Simulation summary

compound & system & method & remark & energy difference ΔE relative to the rutile structure [meV per formula unit] \\
\hline
α-PbO2-type TiO2 with 1 Zn for Ti and 1 W for Ti in 16 formula units & lowest arrangement found, stress-free & LDA & the same calculation in r2SCAN+rVV10 missed its lab check; these methods wrongly put other TiO2 phases below rutile; the α-PbO2-type cell's phonons weren't tested & -13.7 \\
anatase TiO2 co-doped with 2 In substituting for Ti and 2 interstitial H per 8 formula units & most favorable arrangement found, no external stress & GGA-PBEsol & the same calculation in r2SCAN+rVV10 missed its lab check; these methods wrongly put other TiO2 phases below rutile & 8.6 \\